DFT results

hexagonal LaRh₂Zn₃ [P6/mmm], neutral Rh vacancy defect, 36-atom cell, chemical potentials of the pure elements; MACE-MPA-0 (machine-learned potential); formation energy E_f: 1.31 eV
tetragonal NbAuAl [I4mm], neutral Al vacancy defect, 27-atom cell, chemical potentials of the pure elements; TM (remark: doubtful: it includes the strain energy of another functional's geometry); formation energy E_f: 2.03 eV
trigonal AcAuAsH [P3m1], neutral Ac vacancy defect, 32-atom cell, chemical potentials of the pure elements; rSCAN (remark: doubtful: it includes the strain energy of another functional's geometry); formation energy E_f: 5.63 eV
Ni2PO5 [Fddd], neutral Ni-on-P antisite, 32-atom cell, from the pure elements; PBEsol; formation energy E_f: 6.18 eV
Cd2Hg3Se2Te3 [Cm], neutral Te vacancy (next to 4 Cd), 30-atom cell, from the pure elements; LDA (remark: doubtful: it includes the strain energy of another functional's geometry); formation energy E_f: 3.05 eV
tetragonal HfNi₄Al₃ [P4/mmm], neutral Al-on-Hf antisite, 32-atom cell, chemical potentials of the pure elements; MACE-MPA-0 (machine-learned potential); formation energy E_f: 0.05 eV
orthorhombic GaAl₅PAs₅ [Pmm2], neutral Al-on-As antisite (site 2 of 5), 24-atom cell, chemical potentials of the pure elements; PBEsol; formation energy E_f: 3.05 eV
GeAl2O4 [Ama2], neutral O interstitial, 42-atom cell, from the pure elements; LDA (remark: doubtful: it includes the strain energy of another functional's geometry); formation energy E_f: -1.52 eV
tetragonal Y₂Ge₂Bi [P4/mbm], neutral Y-on-Bi antisite, 30-atom cell, chemical potentials of the pure elements; LDA (remark: doubtful: it includes the strain energy of another functional's geometry); formation energy E_f: -1.13 eV
Pd6S [P-31c], neutral Pd interstitial, 42-atom cell, Pd-rich; SevenNet-l3i5 (machine-learned potential); formation energy E_f: 2.44 eV
orthorhombic WMo₂VSe₈ [Pmm2], neutral Se vacancy defect (next to 1 Mo and 2 V), 24-atom cell, chemical potentials of the pure elements; r2SCAN+rVV10 (remark: doubtful: it includes the strain energy of another functional's geometry); formation energy E_f: 2.45 eV
monoclinic Sn₂Si₆C₇Ge [Cm], neutral Ge-on-Sn antisite (site 1 of 2), 32-atom cell, chemical potentials of the pure elements; WC (remark: doubtful: it includes the strain energy of another functional's geometry); formation energy E_f: -1.14 eV